With r2SCAN+rVV10, we obtain for rhombohedral Cu3 Fr1 K2 P2 [R-3m] a nearest neighbours (Cu–P) of 2.23 Å, a nearest neighbours (K–P) of 3.34 Å and a nearest neighbours (Fr–K) of 3.68 Å.

With r2SCAN, we obtain for monoclinic Er1 Ho1 N4 Y2 [P2/m] a nearest neighbours (Er–N) of 2.42 Å, a nearest neighbours (Ho–N) of 2.43 Å and a nearest neighbours (Y–N) of 2.44 Å.

Calculations on orthorhombic Ni1 Pu1 S3 Tl1 [Cmcm] with r2SCAN yield a nearest neighbours (Ni–S) of 2.26 Å, a nearest neighbours (Pu–S) of 2.69 Å and a nearest neighbours (Tl–S) of 3.29 Å.

Calculations on rhombohedral Co1 F6 K1 [R-3m] with r2SCAN+U yield a nearest neighbours (Co–F) of 1.75 Å and a nearest neighbours (K–F) of 2.83 Å.

Calculations on orthorhombic La4 S1 Se2 Sn1 [Imma] with r2SCAN+rVV10 yield a nearest neighbours (La–S) of 3.03 Å, a nearest neighbours (La–Se) of 3.05 Å and a nearest neighbours (La–Sn) of 3.12 Å.

Calculations on hexagonal Ni2 Y1 Zn1 [P63/mmc] with r2SCAN yield a nearest neighbours (Ni–Zn) of 2.43 Å and a nearest neighbours (Y–Ni) of 2.73 Å.

With r2SCAN, we obtain for monoclinic Au2 Na2 Pu1 Se4 [C2/m] a nearest neighbours (Au–Se) of 2.53 Å, a nearest neighbours (Pu–Se) of 2.88 Å and a nearest neighbours (Na–Au) of 3.05 Å.

With r2SCAN, we obtain for orthorhombic B4 Mo3 Ru10 Sc3 [Amm2] a nearest neighbours (Ru–B) of 2.18 Å, a nearest neighbours (Mo–Ru) of 2.57 Å, a nearest neighbours (Mo–B) of 2.69 Å and a nearest neighbours (Sc–B) of 2.69 Å.

With r2SCAN+rVV10, we obtain for triclinic C15H15N3O5 [P-1] a nearest neighbours (H–N) of 1.02 Å, a nearest neighbours (H–O) of 1.03 Å, a nearest neighbours (C–H) of 1.08 Å, a nearest neighbours (C–O) of 1.23 Å, a nearest neighbours (C–N) of 1.33 Å and a nearest neighbours (C–C) of 1.38 Å.

Calculations on tetragonal Al1 Nb1 Ni14 [P4/mmm] with r2SCAN yield a nearest neighbours (Ni–Ni) of 2.45 Å, a nearest neighbours (Nb–Ni) of 2.50 Å and a nearest neighbours (Ni–Al) of 2.50 Å.

With r2SCAN, we obtain for tetragonal Pd4 Y5 Zn1 [P4/mmm] a nearest neighbours (Y–Pd) of 3.01 Å and a nearest neighbours (Y–Zn) of 3.07 Å.

With r2SCAN, we obtain for HfNb2Mo8 [C2/m] a nearest neighbours (Mo–Mo) of 2.71 Å, a nearest neighbours (Nb–Mo) of 2.72 Å and a nearest neighbours (Hf–Mo) of 2.81 Å.

Calculations on cubic Ga1 Mo6 Pt1 [Pm-3] with r2SCAN yield a nearest neighbours (Mo–Mo) of 2.43 Å, a nearest neighbours (Mo–Ga) of 2.76 Å and a nearest neighbours (Mo–Pt) of 2.79 Å.

With r2SCAN, we obtain for monoclinic Au8 In3 Sr3 [C2/m] a nearest neighbours (Au–In) of 2.70 Å, a nearest neighbours (Au–Au) of 2.77 Å and a nearest neighbours (Sr–Au) of 3.16 Å.

Calculations on orthorhombic K1 Mn1 Te3 Tm1 [Cmcm] with r2SCAN+rVV10 yield a nearest neighbours (Mn–Te) of 2.68 Å, a nearest neighbours (Tm–Te) of 3.05 Å and a nearest neighbours (K–Te) of 3.53 Å.

Calculations on cubic Ba4 K1 O12 U3 [Im-3m] with r2SCAN+U yield a nearest neighbours (U–O) of 1.99 Å, a nearest neighbours (K–O) of 2.46 Å and a nearest neighbours (Ba–O) of 3.15 Å.

Calculations on monoclinic Au8 In3 [C2/m] with r2SCAN yield a nearest neighbours (Au–Au) of 2.87 Å and a nearest neighbours (Au–In) of 2.90 Å.

Calculations on orthorhombic Ag1 Al4 Pd1 Sr2 [Amm2] with r2SCAN yield a nearest neighbours (Pd–Al) of 2.54 Å, a nearest neighbours (Ag–Al) of 2.62 Å, a nearest neighbours (Sr–Pd) of 3.12 Å and a nearest neighbours (Sr–Ag) of 3.17 Å.

With r2SCAN+rVV10, we obtain for Pb3CdI2Cl6 [C2/m] a nearest neighbours (Cd–Cl) of 2.57 Å, a nearest neighbours (Pb–Cl) of 2.90 Å and a nearest neighbours (Pb–I) of 3.16 Å.

With r2SCAN, we obtain for orthorhombic Fe6 Hf1 Zn6 [Immm] a nearest neighbours (Fe–Fe) of 2.42 Å, a nearest neighbours (Fe–Zn) of 2.48 Å, a nearest neighbours (Zn–Zn) of 2.57 Å and a nearest neighbours (Hf–Zn) of 2.90 Å.

Calculations on monoclinic Br2 Cl1 P1 Zn3 [Pm] with r2SCAN+rVV10 yield a nearest neighbours (Zn–P) of 2.26 Å, a nearest neighbours (Zn–Cl) of 2.29 Å and a nearest neighbours (Zn–Br) of 2.54 Å.

With r2SCAN, we obtain for triclinic Be8 K1 Na5 O11 [P-1] a nearest neighbours (Be–O) of 1.53 Å, a nearest neighbours (Na–O) of 2.28 Å and a nearest neighbours (K–O) of 2.70 Å.

Calculations on monoclinic ordered PtTe1.5Se0.5 [C2/m] with r2SCAN+rVV10 yield a nearest neighbours (Pt–Se) of 2.58 Å and a nearest neighbours (Pt–Te) of 2.67 Å.

With r2SCAN, we obtain for tetragonal Ag1 Ge2 Sr1 Zn1 [I-4m2] a nearest neighbours (Ge–Ge) of 2.50 Å, a nearest neighbours (Ag–Ge) of 2.64 Å, a nearest neighbours (Zn–Ge) of 2.64 Å and a nearest neighbours (Sr–Ge) of 3.34 Å.